Calculated properties

compound	space group	system	theory	remark	result
trigonal Te	P3121	Zn(i), using elemental reference phases for the atomic chemical potentials	HSE06	an unsure finite-size correction; a lower state may be missing; not checked against measurements	defect formation energy at mid-gap 0.60 eV; favoured charge state with the Fermi energy at the middle of the band gap 2 e; energy of formation for net charge +2 with the electron chemical potential at the VBM -0.01 eV
3R-MoS2	R3m	Ce on Mo's site, with the pure elements as reservoirs	HSE06	a hybrid suits this metal reservoir poorly; not checked against measurements	defect formation energy at mid-gap -0.27 eV; favoured charge state with the Fermi energy at the middle of the band gap -2 e; energy of formation for net charge -1 with the electron chemical potential at the VBM 0.71 eV; energy of formation for net charge -2 with the electron chemical potential at the VBM 1.03 eV